Compound	Symmetry	Functional	Result
trigonal CsH3Rb2	P-3m1, No. 164	r2SCAN + SOC	spin-splitting energy ΔE (VB) 0.00 meV; valence-band spin-splitting strength αv 0.00 eV Å; conduction band spin-splitting energy 0.00 meV; linear spin-splitting coefficient of the conduction band 0.00 eV Å
orthorhombic BiCa3Cl3O3	Pnma, No. 62	DFT-r2SCAN	bulk modulus B0 43 GPa